First-principles data

Calculations on interstitial H in a non-crystalline In-Ga-Zn mixed oxide (In:Ga:Zn = 1:2:1 by moles of metal) (171-atom sample no. 7) with HSE06 (relaxed in HSE06) + transition-state theory with r2SCAN prefactors (remark: a learned potential made the glass; the activation energy is too high, to judge by measurements) yield a lg(D / cm² s⁻¹) at 100 °C, Fermi level at E_C, with trapping at charge -1 of -16.8, a lg(D / cm² s⁻¹) at 300 °C, Fermi level at E_C, with trapping at charge -1 of -11.5 and a lg(D / cm² s⁻¹) at 400 °C, Fermi level at E_C, with trapping at charge -1 of -10.1.